| crystal | functional | remark | result |
|---|---|---|---|
| LaCu<sub>2</sub> (0001) covered by Li (111) | r2SCAN+rVV10 | - | work of separation 1.96 J/m²; shortest distance across 2.45 Å; contact potential -1.42 eV |
| monoclinic Al<sub>2</sub>O<sub>3</sub> (100) covered by Re (10-10) | r2SCAN+rVV10 | this method failed a lab check: work of separation | work of separation 1.18 J/m² |
| cubic HfO<sub>2</sub> (110) covered by PtCoO<sub>2</sub> (01-12) | r2SCAN+rVV10 | this method failed a lab check: work of separation | work of separation 1.55 J/m² |
| P-4m2 Si3Ge(110) [diamond structure (100)] on I-42m Ag2ZnSnS4(001) | r2SCAN+rVV10 with HSE06 band edges | - | valence offset (film less substrate) 1.02 eV; conduction offset (film less substrate) 0.523 eV |